{"compound": "the aqueous oxidation of the Si-Si bond of Si(OH)3-SiH3 (a cluster model of silicon) by H2O2", "system": "no further explicit waters, etchant at 1 mol/L, multistep oxidation", "method": "ωB97M-V/C-PCM//B3LYP-D4", "remark": "this method missed its lab check", "Gibbs free energy of the reactant complex relative to the separated reactants at 25 °C [kJ/mol]": 19.1, "activation free energy ΔG‡ from the isolated reactants to TS1 at 25 °C (H transfer with formation of the Si-O bond) [kJ/mol]": 125.4, "ΔG_IM relative to the sum of the isolated reactants (adduct intermediate, T = 25 °C) [kJ/mol]": 75.9, "G(TS2) − G(separated reactants) for Si–O bond making, Si–Si and O–O bond breaking and H transfer at 25 °C [kJ/mol]": 103.9, "ΔG of the product complex vs. separated reactants (25 °C) [kJ/mol]": -539.6}
{"compound": "amorphous Ga2O3 (a-Ga2O3)", "system": "O atom (bonded to 3 Ga; 3.55 Å from the defect) at an O vacancy holding two H (charge +2; as one H on metal and a hydroxyl; the missing O was bonded to 3 Ga; nearest metals Ga at 1.8 Å, Ga at 1.9 Å, Ga at 2.4 Å, Ga at 3.1 Å and Ga at 3.5 Å)", "method": "HSE06 on r2SCAN geometries", "remark": "such values missed their lab check; a learned potential made the glass; the sign means little, as η is near 1", "C_Q (e²qQ/h) of ¹⁷O [MHz]": 3.13}
{"compound": "alpha-quartz SiO2", "space_group": "P3221", "system": "N on O's site next to N on O's site, charge +1, spin 1/2, about C1 symmetry, nucleus: Si with 3 O at 1.59 to 1.62 Å and 1 N at 1.85 Å, 2.79 Å from the atom with the most spin", "method": "HSE06 hybrid DFT", "remark": "the isotropic part lacks core polarization", "A_iso(²⁹Si) [MHz]": 17.1, "silicon-29 dipolar hyperfine coupling constant (A∥ − A_iso)/2 [MHz]": 0.51}
{"compound": "wurtzite Al0.75Sc0.25N with Zn on 12.5% of the cation sites and compensating vacancies on 4.17% of the N sites", "system": "fully relaxed Al30Sc12Zn6N46 supercell, one special quasi-random structure", "method": "r2SCAN+rVV10", "density [g/cc]": 3.594, "effective polar phonon frequency perpendicular to the c axis [cm-1]": 584, "effective polar phonon frequency along c [cm-1]": 461}
{"compound": "wurtzite-type GaN with magnesium substituted on 4.17% and hafnium on 4.17% of the cation sites", "system": "fully relaxed, single Ga44Mg2Hf2N48 SQS, single domain", "method": "DFT (PBEsol)", "remark": "the same calculation in r2SCAN+rVV10 missed its lab check", "piezo coefficient d33 [pm/V]": 3.6, "piezo coefficient d31 [pm/V]": -1.8, "piezo coefficient d15 [pm/V]": -3.4, "d33,f with in-plane substrate clamping, along c [pm/V]": 2.61}
{"compound": "CHNH* → CH* + NH* on Mo(321)", "method": "rev-vdW-DF2", "remark": "not checked against measurements", "reaction energy for separately adsorbed reactants and products [eV]": -0.99}
{"compound": "4H-SiC", "space_group": "P63mc", "system": "Ni on Si's site, 4H polytype, charge +1, spin 1/2, on the hexagonal site of Si, about Cs symmetry, nucleus: C with 3 Si at 1.87 to 1.88 Å and 1 Ni at 1.94 Å, 1.94 Å from the atom with the most spin", "method": "PBEsol on HSE06 geometries", "¹³C isotropic hyperfine parameter a_iso [MHz]": 51.3, "anisotropic ¹³C HFC A_aniso (A∥ = A_iso + 2A_aniso) [MHz]": 21.2, "Voronoi spin population of the atom [electrons]": 0.225}
{"compound": "gas-phase reaction SiH3(NHtBu) → SiH2 + tBuNH2", "method": "transition-state theory on r2SCAN-D4//PBE0-D3(BJ)", "remark": "not checked against measurements; the saddle lies below the separated products", "decadic logarithm of k∞ in s⁻¹ at a temperature of 200 °C": -16.5, "decadic logarithm of k∞ in s⁻¹ at a temperature of 300 °C": -11.3, "decadic logarithm of k∞ in s⁻¹ at a temperature of 400 °C": -7.6}
{"compound": "aminated monoclinic HfO2(001) with 3.8 nm⁻² of bridging NH2 and 3.8 nm⁻² of bridging OH", "system": "etch step *Hf + *OH + HF(g) → *Hf-F + H2O(g) (HF turning OH into H2O), 1.06 nm² slab cell", "method": "r2SCAN+rVV10", "remark": "not checked against measurements; other bonds change too; the surface is metastable, as it has a lower form", "reverse barrier from the adsorbed products [eV]": 0.31, "maximum energy climb along the path through desorption, from any state to a later one [eV]": 0.44}
{"compound": "Ir5 cluster adsorbed on monolayer MoS2", "system": "putative global minimum, unreacted with the surface", "method": "r2SCAN+rVV10", "remark": "this method missed its lab check", "E_b/n relative to isolated adatoms (positive = attractive) [eV]": 1.52, "energy required to detach a single atom from the cluster onto the bare surface as an isolated adatom [eV]": 2.35, "energy per atom above the bulk-metal reference [eV]": 2.87, "binding energy per atom relative to free atoms (positive = bound) [eV]": 4.71}
{"compound": "amorphous InGaZnO4", "system": "O atom (bonded to 3 In and 1 Ga at 2.01 to 2.44 Å), defect-free, quenched sample 5", "method": "HSE06 on r2SCAN geometries", "remark": "such values missed their lab check; a learned potential made the glass", "C_Q (e²qQ/h) of ¹⁷O [MHz]": 1.96}
{"compound": "bare TiN(100) vs. amorphous HfO2 (6.7 OH nm⁻²)", "system": "initial uptake of tetrakis(dimethylamido)hafnium after the inhibitor butanethiol (100 Pa; a full layer wherever it stays), precursor partial pressure 10 Pa", "method": "transition-state theory on rev-vdW-DF2//r2SCAN+rVV10 (no better than guessing on published processes)", "remark": "this method missed its lab check on sticking probabilities; first steps on ideal surfaces, not a film's selectivity; one patch of a glass that a learned potential made; the limits are for a further step that takes 1 s or no time; this approach missed its lab check on selectivity; uptake on HfO2 may be too low; uptake on TiN(100) is rough", "lower bound on log10 of the TiN(100):HfO2 uptake-rate ratio at 150 °C": -73.8, "lower bound on log10 of the TiN(100):HfO2 uptake-rate ratio at 250 °C": -61.6, "upper estimate of the log10 relative uptake rate, TiN (100) versus HfO2, at 150 °C": -64.5, "upper estimate of the log10 relative uptake rate, TiN (100) versus HfO2, at 250 °C": -52.2}